GaAs model cluster Ga(OH)₂(H₂O)-AsH₂ at the second intermediate of its gallium–arsenic bond cleavage by H₃PO₄ in aqueous medium, 4 further explicit waters, etchant at 1 mol/L, a path on which the metal first binds the new group; at this point: with the bond whole and a new group other than water on the metal by ωB97M-V/SMD//B3LYP-D4 → Ga(central)–As(leaving) Wiberg index 0.70, IAO charge on the central Ga atom 1.18 e, leaving-arsenic IAO charge 0.41 e